Computed values

| crystal | case | method | remark | energy of the oxygen vacancy filling reaction with half a molecule of Cl2 (defect charge 0 unfilled and +1 filled, Fermi level at the conduction band minimum, negative if favoured) [eV] | energy of the oxygen vacancy filling reaction with half a molecule of Cl2 (defect charge +2 unfilled and +1 filled, Fermi level at the conduction band minimum, negative if favoured) [eV] |
|---|---|---|---|---|---|
| Cl occupying the oxygen site in amorphous 1:3:2 In-Ga-Zn oxide | oxygen site, original nearest neighbors: Ga 1.82 Å, Zn 1.99 Å, Zn 2.00 Å, Zn 2.02 Å | HSE06 (relaxed in HSE06) | a learned potential made the glass; not checked against measurements; one site in one model | -1.20 | -1.64 |